With r²SCAN + SOC + Boltzmann transport with a constant mean free path, we obtain for YPd2O4 (space group I4_1/a) (r2SCAN lattice parameters and atomic positions) (remark: the same calculation in r2SCAN missed its lab check; the mean Hall coefficient's sign depends on the scattering that is assumed; so anisotropic that a polycrystal's value can lie far from the mean; numerically unsure, as it hardly conducts in one direction) a low-field ordinary Hall constant at 295 K for a field applied along the a direction (positive if hole-like) of 3.24 ×10⁻¹⁰ m³/C, an ordinary Hall coefficient R0 in the low-field limit (T = 295 K, H ∥ c, negative for electrons) of 0.385 ×10⁻¹⁰ m³/C and a direction-averaged ordinary low-field Hall coefficient RH at 295 K (negative for electrons) of 2.29 ×10⁻¹⁰ m³/C.
With HSE06 on r²SCAN+rVV10 geometries, we obtain for monoclinic Hf0.5Zr0.5O2, space group P21/c, with Ce substituted on 12.5% of the cation sublattice (epitaxially strained to the (001) plane of the polar phase at -2% biaxial strain, in its own lowest-energy orientation, single Hf14Zr14Ce4O64 SQS) (remark: not checked against measurements; the monoclinic phase is strongly distorted) a calculated energy gap (counting any defect levels) of 4.17 eV.
With LAK on r²SCAN geometries, we obtain for an O atom (bonded to 2 In and 1 Zn at 1.97 to 2.08 Å) in InGaZnO4 (amorphous, quench rate = 270 K/ps) (defect-free quenched configuration #1) (remark: such values missed their lab check; a learned potential made the glass) a ¹⁷O quadrupole coupling C_Q (eQV_zz/h) of 5.11 MHz.
Calculations on the Si-terminated fluorite CoSi2(111) / 8.2 F atoms per nm² / Si-terminated fluorite CoSi2(111) junction (listed from the bottom up, close-packed rows parallel, the two leads aligned) with RPBE (remark: the same calculation in r2SCAN missed its lab check; an idealized interface; a lower structure may exist) yield a work of separation W_sep at the weakest plane of 0.24 J m⁻².
With rev-vdW-DF2, we obtain for cyclo[C(CCH3)CHCHCHCH](ads) on NiAl(110), Al/Ni-terminated a q_Bader(ads) of -1.38 e, a ΔΦ upon adsorption (1 adsorbate per 0.94 nm²) of -0.71 eV and a largest harmonic frequency of the adsorbed species of 3134 cm^-1.
Calculations on Ti-site-substituted SrTiO3 in the perovskite structure (1 Zr per 4 f.u.) ((001) epi film, biaxial strain +2%, SG P1, pc axes a ≤ b, single domain, 0 K, const. strain) with r²SCAN+rVV10 with PBEsol's Born charges and ε∞ (remark: this method missed its lab check; for one orientation of the dopants; the cell is polar, so this may be a frozen ferroelectric's response; omits the quantum motion that keeps real SrTiO3 non-polar) yield a minimum principal static relative permittivity of 49.0, a middle eigenvalue of ε_static of 65.5 and a maximum principal static relative permittivity of 75.1.
Calculations on the reaction O-MoF5* + H2O → O-MoF4(OH)* + HF (co-reactant's ligand exchange; following O-H* + MoF6 → O-MoF5* + HF; the grafted Mo is bonded to two O of the surface) on hydroxylated monoclinic HfO2(-111), with 2.3 terminal OH and 2.3 bridging OH per nm² (1.31 nm² cell) with r²SCAN+rVV10 (remark: the reference surface relaxed to a lower form) yield a formed Mo-O bond length in the final state (FS) of 1.89 Å.
Calculations on the second intermediate in the aqueous cleavage of the Si-O bond of Si(OPO(OH)2)(OSiH3)2-OSiH3 (a cluster model of SiO2) by acid hydrolysis with H3O⁺ (3 further explicit waters, etchant at 1 mol/L, associative path; at this point: adduct) with ωB97M-V/SMD//B3LYP-D4 yield a Si–O(leaving group) Wiberg bond index of 0.44, an IAO charge on the central Si atom of 1.90 e and an IAO partial charge of the leaving oxygen atom of -0.85 e.
With ωB97M-V//ωB97X-D3(BJ), we obtain for the gas-phase dissociative ionization e⁻ + AlH2(NHtBu) → AlH2 + NHtBu⁺ (rearranged) + 2 e⁻ (remark: not checked against measurements) a 0 K thermochemical limit for the reaction of 9.35 eV.
With r²SCAN+rVV10, we obtain for a short-circuited Rh(111)/Hf0.5Zr0.5O2(111)/Rh(111) capacitor with the film in the ferroelectric Pca2_1 phase (6 cation planes thick, ordered alloy, fcc Rh strained to fit the film, abrupt single-domain model, polarization counted from cubic fluorite, at the interface that the polarization points toward) (remark: not checked against measurements) a Hf(film)–Rh(electrode) contacts per unit interface area of 13.3 per nm², a smallest interatomic separation between film-side Hf and electrode-side Rh of 2.91 Å and an average Hf–Rh contact length (Hf in the film, Rh in the electrode) of 3.24 Å.
With optB88-vdW//r²SCAN+rVV10, we obtain for the reaction O-H* + SiH3(NiPr2) → O-SiH2(NiPr2)* + H2 (SiH3(NiPr2) = (diisopropylamino)silane) on amorphous SiO2 with 4.1×10¹⁴ OH/cm² (1.45 nm² surface unit cell) (remark: not checked against measurements; one patch of a glass that a learned potential made; the slab has a lower form) an overall energy change of reaction from isolated reactants to isolated products of -1.74 eV and an E(separated products) − E(separated reactants), with the surface annealed of -1.89 eV.
With transition-state theory on r²SCAN+rVV10, we obtain for one CO molecule in organosilicate glass (SiCOH) with CH2 as a quarter of its bridges (modelled as Si32C16O48H32) (at one cell's bottleneck, in a ring of 7 Si and 7 O atoms, centred 2.46 Å from the nearest atom of the undisturbed glass, closest contact C to O 2.69 Å) (remark: not checked against measurements; the glass is a bond-switching model; uncertain by an order of magnitude or more; a real film may be far more permeable) a decadic logarithm of the gas permeability coefficient in mol·m⁻¹·s⁻¹·Pa⁻¹ for that cell at infinite dilution and 25 °C of -22.1, a decadic logarithm of the gas permeability coefficient in mol·m⁻¹·s⁻¹·Pa⁻¹ for that cell at infinite dilution and 200 °C of -19.6 and a decadic logarithm of the gas permeability coefficient in mol·m⁻¹·s⁻¹·Pa⁻¹ for that cell at infinite dilution and 400 °C of -18.3.
Calculations on wurtzite GaN with Ca on 8.33% of the cation sites and Si on 8.33% of the cation sites ((0001) film at -2% biaxial strain, one quasi-random Ga40Ca4Si4N48 cell, single domain) with r²SCAN+rVV10 (remark: not checked against measurements) yield an e33 piezoelectric coefficient of 0.48 C/m2, an e31 piezoelectric coefficient of -0.56 C/m2, an e15 piezoelectric coefficient of -0.48 C/m2 and an effective piezoelectric stress coefficient e31,f of a clamped film of -0.70 C/m2.
Calculations on a freestanding 0.94 nm (110) film of Ta (space group Im-3m) (4 monolayers, 300 K, transport along [001]) with PBEsol on rescaled r²SCAN geometries (remark: not checked against measurements) yield a ballistic conductance per unit width at E − EF = -0.2 eV of 21.9 G₀/nm, a ballistic conductance per unit width at E − EF = -0.1 eV of 20.9 G₀/nm, a ballistic conductance per unit width at E − EF = +0.1 eV of 17.9 G₀/nm and a ballistic conductance per unit width at E − EF = +0.2 eV of 17.1 G₀/nm.
With PW6B95-D3(BJ)//ωB97X-D3(BJ), we obtain for the gas-phase reaction Si(CH3)3(NHSi(CH3)3) + HOSiH2OSiH2OH → Si(CH3)3(OSiH2OSiH2OH) + Si(CH3)3(NH2) (second reactant: a molecular model of a pair of neighbouring silanols; surface modeled: silica) (remark: not checked against measurements) a H(products) − H(reactants) at 298 K of -58.9 kJ mol⁻¹.
Calculations on the gas-phase reaction Ga(OMe)3 + H2S → Ga(OMe)2(SH) + MeOH with CCSD(T)//PBE0-D3(BJ) (remark: not checked against measurements) yield a molar enthalpy of reaction, Δ_rH_m, at 298 K of -34.4 kJ mol⁻¹.
Calculations on an O vacancy near the interface of SiO2 on Si3N4 (0.4 Å into the amorphous SiO2 from interface 1, at a site bonded to 2 Si) with HSE (remark: one site in one model; the carrier is trapped on other atoms nearby; this method missed its lab check) yield a vertical trap level ET − EV(a-Si3N4) for charge -1 → 0 of 1.74 eV, a relaxation energy after the vertical transition from charge -1 to 0 of 1.48 eV and a ΔQ (0/-1) of 3.3 amu^½ Å.
With r²SCAN+rVV10, we obtain for w-Al0.75Sc0.25N:Y with Y at 12.5% of cation sites (cell relaxed to zero stress, single Al30Sc12Y6N48 SQS, all units switched together via the layered hexagonal phase) a volume per cation site at the transition state of 23.06 Å^3, a c/a at the transition state of 1.270 and a calculated energy gap (at the transition state) of 1.95 eV.
With r²SCAN, we obtain for the N_O defect in a-In-Ga-O (In/Ga = 2/1) (charge 0, with N bonded to Ga at 1.92 Å, Ga at 1.92 Å, In at 2.37 Å, In at 2.49 Å) (remark: a learned potential made the glass; a lower form of another sort isn't counted) a net atomic charge of that N from Bader analysis of -1.24 e.
With ωB97X-D3(BJ), we obtain for the gas-phase proton-transfer reaction GaF3 + N2H4 → Ga(NH2NH)F2 + HF a length of the new gallium–nitrogen bond in the first reaction product of 1.80 Å, a Ga-N Mayer BO (bond formed, product 1) of 1.31, a Ga Hirshfeld charge (first product) of 0.71 e, a new H–F bond length in the second product of 0.93 Å and a H–F Mayer bond order in the second product (new bond) of 0.97.
With B3LYP-D4/C-PCM with no outer waters, we obtain for [Bi(CH3N5)(OH)(H2O)5]2+ (solvent: water) (distorted pentagonal bipyramidal, singlet, ligand bound by 1 ring N, protonated at ring N; ligand, in any protonation state: 5-aminotetrazolate) a bond length d(Bi–N) to the ligand's ring donor atom of 2.477 Å, a bond distance between bismuth and the hydroxyl oxygen of 2.149 Å, a shortest bismuth–water bond length of 2.504 Å and a longest Bi–water bond distance of 2.811 Å.
With rev-vdW-DF2, we obtain for TiBr4 on the Si-terminated TiSi2(111) slab (Strukturbericht C54, initial Ti adatom density 17.6 per nm²) (1.36 nm² surface supercell) (remark: the program warned about an electronic state; it may split as it lands) a q_Bader(ads) of -2.05 e, an adsorption-induced work function change of 0.34 eV and a largest harmonic frequency of the adsorbed species of 217 cm^-1.
Calculations on anti-CdI2-type Ta2C with RPBE + Boltzmann transport with electron-phonon scattering (remark: the same calculation in r2SCAN missed its lab check) yield an a-axis phonon-limited resistivity at 295 K of 16.4 μΩ·cm, a phonon-limited electrical resistivity along c at 295 K of 13.0 μΩ·cm, a 295 K lattice-scattering resistivity ρph (harmonic mean over the three principal axes) of 15.1 μΩ·cm and a phonon-limited electron mean free path at 295 K, calculated as ρλ divided by the phonon-limited resistivity of 15.3 nm.
Calculations on the gas-phase dissociation GeH3I → GeH2I + H with PBE0-D3(BJ)//ωB97X-D3(BJ) (remark: not checked against measurements) yield a bond dissociation energy at 0 K of 3.30 eV.
With transition-state theory on rev-vdW-DF2//r²SCAN+rVV10 (no better than guessing on published processes), we obtain for the initial uptake of MoCl5 after the inhibitor 3-hexyne (100 Pa; a layer with a one-molecule gap in each cell wherever it stays) on bare Mo(110) versus methylated amorphous SiO2 (a model of SiOCH), with 2.8 Si-CH3 and 1.4 OH per nm² (precursor at 10 Pa) (remark: this method missed its lab check on sticking probabilities; first steps on ideal surfaces, not a film's selectivity; one patch of a glass that a learned potential made; the slab may have a lower form; this approach missed its lab check on selectivity; uptake on Mo(110) may be too high) a log10 of the Mo(110)/SiOCH uptake rate ratio at 250 °C of 4.2, a log10 of the Mo(110)/SiOCH uptake rate ratio at 400 °C of 4.3 and a log10 of the Mo(110)/SiOCH uptake rate ratio at 550 °C of 4.4.
Calculations on an ordered alloy with B on 1 of 2 Al sites in AlN (space group P63mc) (wurtzite structure, neutral AlBN2 cell of symmetry P3m1, B fills whole (0001) planes) with GGA-PBEsol yield a mean a-axis lattice parameter in terms of the host cell of 2.852 Å and a mean cell parameter c, normalised to the host cell of 4.666 Å.
Calculations on substitutional In complexed with substitutional Zn in Si (charge 0, spin 1/2, about Cs symmetry, nucleus: Zn with 3 Si at 2.32 to 2.38 Å and 1 In at 2.89 Å, part of the defect, 2.38 Å from the atom with the most spin) with DD-PBE0 on HSE06 geometries (remark: the cell is far too small for this state; the isotropic part lacks core polarization) yield an isotropic hyperfine coupling constant of ⁶⁷Zn of -9.26 MHz and an axial hyperfine parameter b(⁶⁷Zn) (where A∥ = a + 2b) of 6.40 MHz.
Calculations on cleavage of the HfF2–NH3 bond in gas-phase HfF2(NH3) with B2GP-PLYP-D3(BJ)//ωB97X-D3(BJ) (remark: not checked against measurements; the spin-orbit correction may lower a closed shell slightly too much) yield a bond dissociation energy at 0 K of 0.92 eV.
Calculations on the aqueous cleavage of the Si-N bond of Si(CH3)(OH)2-NHSiH3 (a cluster model of SiCN) by HF2⁻ (3 further explicit waters, etchant at 1 mol/L, associative path) with ωB97M-V/SMD//B3LYP-D4 (remark: this method missed its lab check; the change with temperature is unreliable; ωB97M-V's Si-N barriers are far below those from measured etch rates) yield a Gibbs free energy of activation ΔG‡ at 80 °C for the greatest climb from the reactants or any previously reached minimum of 73.8 kJ mol⁻¹ and a per-bond log10 TST rate (rate in s⁻¹) for 1 M etchant at T = 80 °C of 1.9.
With HISS, we obtain for Mn on La's site in hexagonal La2O3 (space group P-3m1) (net spin 3 μB at charge +1 and 4 μB at charge 0, in a metastable form at charge +1) (remark: one charge is never the lowest (negative U); may be a broken-symmetry spin state) a ΔQ (+1/0) of 3.69 amu^½ Å and a largest atom displacement on changing charge state, +1/0 of 0.20 Å.
Calculations on the gas-phase reaction Ir(allyl)(chd) + NH3 → Ir(NH2)(chd) + propene (chd: 1,3-cyclohexadiene) with CCSD(T)//PBE0-D3(BJ) (remark: not checked against measurements; the barrier from the reactants' complex may be much higher) yield a Δ‡H (one step, 298 K, from separated reactants) of 69.1 kJ mol⁻¹.
With HSE06 ΔSCF on r²SCAN geometries, we obtain for Cu on the Zn site complexed with Si on the Zn site in ZnO (charge +1, atom: O with 1 Si at 1.63 Å and 2 Zn at 2.03 to 2.04 Å, 1.6 Å from the defect) (remark: such values missed their lab check) an O 1s BE shift vs. pristine crystal of 1.22 eV.